According to r2SCAN, Ru3Sc5 (P63/mcm, No. 193) has a r2SCAN Fermi-surface spread of the superconducting gap Δk, including any spin-orbit correction of 38 %, a r2SCAN London penetration depth λL in the clean limit, including any SOC correction of 92 nm, a ξ0 (clean limit, r2SCAN + any SOC correction) of 116 nm, a λ⟨ω²⟩ (r2SCAN, with any SOC correction) of 143 meV² and a logarithmic average phonon frequency ω_log of 12.8 meV.
According to r2SCAN, In7Y (Fm-3m, No. 225) has a r2SCAN Fermi-surface spread of the superconducting gap Δk, including any spin-orbit correction of 23 %, a r2SCAN London penetration depth λL in the clean limit, including any SOC correction of 42 nm, a ξ0 (clean limit, r2SCAN + any SOC correction) of 218 nm, a λ⟨ω²⟩ (r2SCAN, with any SOC correction) of 65 meV² and an ω_log (r2SCAN, with any SOC correction) of 6.3 meV.